With hybrid DFT (HSE06), we obtain for the (100) facet of tetragonal Cs2GeCl5Br (I4mm, no. 107) (d_slab = 7.3 Å) a γ_surf of 0.09 J/m².
With PET-OMAD-S (machine-learned potential), we obtain for the (110) facet of tetragonal TaMoO4 (I41md, no. 109) (d_slab = 4.9 Å) a γ_surf of 1.55 J/m².
Calculations on the (100) facet of tetragonal YFe2BSi (I4mm, no. 107) (d_slab = 7.4 Å) with DFT-LDA (remark: doubtful: it includes the strain energy of another functional's geometry) yield a γ_surf of 2.49 J/m².
Calculations on the (10-10) facet of trigonal Ba2MgSn6 (P-3m1, no. 164) (d_slab = 12.0 Å) with hybrid DFT (HSE06) (remark: doubtful: it includes the strain energy of another functional's geometry) yield a γ_surf of 0.40 J/m².
Calculations on the (001) facet of orthorhombic Sr2CdO3 (Immm, no. 71) (d_slab = 10.4 Å) with MACE-MPA-0 (machine-learned potential) yield a γ_surf of 1.10 J/m².
With hybrid DFT (HSE06), we obtain for the (10-10) facet of hexagonal Hf6Sn2Ge (P-62m, no. 189) (d_slab = 19.6 Å) (remark: doubtful: it includes the strain energy of another functional's geometry) a γ_surf of 1.99 J/m².
With SevenNet-0 (machine-learned potential), we obtain for the (110) facet of orthorhombic TiVO4 (Pmc21, no. 26) (d_slab = 10.4 Å) a γ_surf of 0.42 J/m².
Calculations on the (10-10) facet of hexagonal V2GaC (P63/mmc, no. 194) (d_slab = 12.6 Å) with rev-vdW-DF2 (remark: doubtful: it includes the strain energy of another functional's geometry) yield a γ_surf of 3.15 J/m².
Calculations on the (001) facet of cubic PtS2 (Fd-3m, no. 227) (d_slab = 12.5 Å) with DFT-LDA (remark: doubtful: it includes the strain energy of another functional's geometry) yield a γ_surf of 1.01 J/m².
With PET-OMat-S (machine-learned potential), we obtain for the (100) facet of orthorhombic ordered Mg0.6Zn0.4 (Immm, no. 71) (d_slab = 4.4 Å) a γ_surf of 0.71 J/m².
With DFT (PBEsol), we obtain for the (110) surface of WMn2Ga (P4/mmm) (4.2 Å film) a γ_surf of 2.16 J/m².
Calculations on the (110) surface of HfPd2Au (P4/mmm) (4.8 Å film) with DFT (PBEsol) yield a γ_surf of 1.44 J/m².
Calculations on the (100) facet of tetragonal TiNiSi2 (P4/nmm, no. 129) (d_slab = 10.7 Å) with DFT (r2SCAN) yield a γ_surf of 2.16 J/m².
With PET-OMAD-S (machine-learned potential), we obtain for the (100) facet of monoclinic Ba8Au2P (C2/m, no. 12) (d_slab = 19.9 Å) a γ_surf of 0.11 J/m².
With hybrid DFT (HSE06), we obtain for the (001) facet of tetragonal PdAg2 (I4/mmm, no. 139) (d_slab = 5.9 Å) (remark: doubtful: it includes the strain energy of another functional's geometry) a γ_surf of 0.83 J/m².
With SevenNet-0+D3(BJ) (machine-learned potential), we obtain for the (110) facet of orthorhombic In3As2Sb (Cmc21, no. 36) (d_slab = 8.6 Å) a γ_surf of 0.53 J/m².
Calculations on the (111) facet of fluorite-type UN2 (d_slab = 18.1 Å) with DFT (r2SCAN) yield a γ_surf of 1.20 J/m².
Calculations on the (11-20) facet of rhombohedral CsRhSe2 (R3m, no. 160) (d_slab = 7.8 Å) with SCAN (remark: doubtful: it includes the strain energy of another functional's geometry) yield a γ_surf of 0.46 J/m².
Calculations on the (10-11) facet of rhombohedral PdAu2 (R-3m, no. 166) (d_slab = 13.5 Å) with DFT (PBEsol) yield a γ_surf of 1.53 J/m².
With hybrid DFT (HSE06), we obtain for the (010) facet of monoclinic GeSiN2O (Cc, no. 9) (d_slab = 5.6 Å) a γ_surf of 1.98 J/m².
Calculations on the (110) surface of Mg2Sc2Cu (I4/mmm) (9.2 Å film) with hybrid DFT (HSE06) (remark: doubtful: it includes the strain energy of another functional's geometry) yield a γ_surf of 1.12 J/m².
With PET-OMAD-S (machine-learned potential), we obtain for the (010) facet of monoclinic Cs2AuCuSe2 (C2/m, no. 12) (d_slab = 5.4 Å) a γ_surf of 0.18 J/m².
With DFT (r2SCAN), we obtain for the (100) facet of orthorhombic ZnTa2O6 (Imm2, no. 44) (d_slab = 8.4 Å) a γ_surf of 1.22 J/m².
With DFT-LDA, we obtain for the (110) facet of L21 YCu2In (d_slab = 4.6 Å) (remark: doubtful: it includes the strain energy of another functional's geometry) a γ_surf of 1.66 J/m².
Calculations on the (10-10) facet of Ti2AlN MAX phase (d_slab = 10.3 Å) with DFT-LDA (remark: doubtful: it includes the strain energy of another functional's geometry) yield a γ_surf of 2.98 J/m².
Calculations on the (11-20) facet of trigonal La3N2S (P-3m1, no. 164) (d_slab = 5.7 Å) with optB88-vdW (remark: doubtful: it includes the strain energy of another functional's geometry) yield a γ_surf of 1.51 J/m².
Calculations on the (010) facet of monoclinic In5N2As2Sb (Cm, no. 8) (d_slab = 8.0 Å) with SOGGA (remark: doubtful: it includes the strain energy of another functional's geometry) yield a γ_surf of 0.50 J/m².
With DFT (r2SCAN), we obtain for the (11-20) surface of BaIrSbO6 (P312) (8.0 Å film) a γ_surf of 0.97 J/m².
With hybrid DFT (HSE06), we obtain for the (100) facet of orthorhombic YPd2Ga (Pnma, no. 62) (d_slab = 10.9 Å) (remark: doubtful: it includes the strain energy of another functional's geometry) a γ_surf of 1.51 J/m².
Calculations on the (11-20) facet of trigonal RbLiTeCl6 (P312, no. 149) (d_slab = 9.9 Å) with DFT (PBEsol) yield a γ_surf of 0.25 J/m².
With hybrid DFT (HSE06), we obtain for the (010) facet of orthorhombic SrRh2B2 (Fddd, no. 70) (d_slab = 4.7 Å) (remark: doubtful: it includes the strain energy of another functional's geometry) a γ_surf of 1.52 J/m².
With DFT (PBEsol), we obtain for the (010) facet of orthorhombic InAlBSb3 (Imm2, no. 44) (d_slab = 6.2 Å) a γ_surf of 0.57 J/m².